Simulation summary

CdPbF6 [R-3], on the lattice of CdRhF6 by DFT-r2SCAN (remark: without LO-TO splitting) → highest Γ-point phonon frequency 557 cm^-1
Sr<sub>2</sub>Fe<sub>2</sub>OS<sub>2</sub>Cl<sub>2</sub> [I4/mmm], -1% uniaxial strain along [001] by DFT-HSE06 (remark: doubtful) → calculated electronic band gap 1.77 eV
AgSbSe<sub>2</sub>S [Cmc2<sub>1</sub>] by BLYP → calculated electronic band gap 0.00 eV
Ga<sub>2</sub>PN [P4/mmm], +1.2% biaxial strain in the (001) plane by DFT-r2SCAN → mean atomic volume 13.5 Å³/atom